half-Heusler GdPdBi
functional: DFT (r2SCAN)
energy to give off solid Gd: 2.46 eV per atom

Gd2 Pd5 Pt1 in P4/mmm
functional: DFT (r2SCAN)
remark: the crystal is unstable
energy to give off solid Gd: 3.33 eV per atom